DFT results

crystal & symmetry & case & functional & remark & result \\
\hline
WMo2Al & Ama2 & +2.4% strain along [001], no Poisson relaxation & EAM (force field) & - & strain energy per atom 11.40 meV/atom; uniaxial normal stress (compression negative) 9.142 GPa \\
Cd8S3Te5 & P3m1 & uniaxial strain ε = -1% along [0001] & GGA-PBEsol & - & strain energy per atom 0.563 meV/atom; uniaxial normal stress (compression negative) -0.551 GPa \\
Ta6CN2 & P312 & ε_biax = +0.8% in the (10-10) plane & GGA-PBE & - & DOS within ~0.2 eV of E_F 0.310 states/eV per atom; strain energy per atom 2.886 meV/atom; mean biaxial stress (tension positive) 4.193 GPa \\
Al4P2AsSb & Pmm2 & - & GGA-PBE & - & a 4.055 Å; unit cell dimension b 8.123 Å; unit-cell parameter c 5.734 Å; crystallographic density D_x 3.223 g/cm³; average nearest-neighbor distance 2.453 Å; min. Al–1NN distance 2.424 Å \\
GeSi5 & P2/m & under 2 GPa pressure & GFN1-xTB (tight binding) & - & V/N 21.8 Å3/atom \\
VMn & Pm-3m & +1.8% shear strain between [001] and [110] & AM05 & doubtful & DOS within ~0.2 eV of E_F 0.365 states/eV per atom \\
HfSi3O8 & C2 & using the GeSi3O8 cell parameters & GGA-PBEsol & - & average nearest-neighbor distance 1.649 Å; mean bond length between the Hf site and its 4 nearest neighbours 1.937 Å \\
Gd8BiSb5 & I-4 & - & PBE+U & - & a 9.386 Å; unit-cell parameter c 9.377 Å \\
Nb2AlC MAX phase & - & - & GGA-PBE & - & formation enthalpy -0.59 eV/atom \\
In2BiBr & P-6m2 & - & DFT-LDA & doubtful: it includes the strain energy of another functional's geometry & formation enthalpy -0.24 eV/atom \\
Sr2AlTaO6 & P4/mmm & - & PW91 & - & theoretical VBM–CBM gap 1.02 eV \\
InAl3N4 & Cm & - & GGA-PBEsol & - & electron band mass 0.24 m_0 \\
L12 Fe3Pd & Pm-3m & - & GGA-PBE & - & DOS within ~0.2 eV of E_F 1.086 states/eV per atom; mean magnitude of the group velocity on the Fermi surface 3.191 10⁵ m/s; DOS spin polarization near E_F -67.72 %; maximum local spin moment 2.699 μB \\
ZrNiGe2 & Pmn21 & - & DFT-LDA & - & theoretical VBM–CBM gap 0.00 eV \\
Ti3Ta3Al2C4 & P-3m1 & ε_biax = +1.2% in the (0001) plane & MACE-MPA-0 (machine-learned potential) & - & strain energy per atom 4.821 meV/atom; mean biaxial stress (tension positive) 4.859 GPa \\
VHf2TaO8 & Cmm2 & - & SevenNet-0 (machine-learned potential) & without LO-TO splitting & maximum zone-center phonon frequency (no LO-TO splitting) 746 1/cm \\